Simulation summary

DD-r2SCANH predicts that Al7P5As2 (R3m) has a calculated band gap Eg of 2.20 eV.
HSE06 predicts that CaGa2O4 (P21) has a θD from elastic constants of 426.6 K.
r2SCAN+rVV10 gives Zr₂CoNi (P2₁/m) (ε_biax = +1% in the (001) plane) a V/N of 16.2 Å³ per atom.
r2SCAN+rVV10 gives LiInS₂ (R3̄m) a me* of 0.46 m_e.